1. an extra Ar atom in amorphous TiSi, mean over cells: r2SCAN (remark: not checked against measurements; a site's energy may be too low, if the glass itself settled; a most stable site has a host atom moved to another place, and a lower one may have been missed; a learned potential made the glass) zero-point correction to the solution energy at the most stable site (from Ar gas) 0.04 eV
2. single O atom inserted into amorphous Ti35Si22N43, average over structural realizations: r2SCAN (remark: not checked against measurements; a most stable site has a host atom moved to another place, and a lower one may have been missed; a site's energy may be too low, if the glass itself settled; a cell of the glass isn't fully settled; a learned potential made the glass) zero-point correction to the solution energy at the most stable site (from triplet O2 gas) 0.04 eV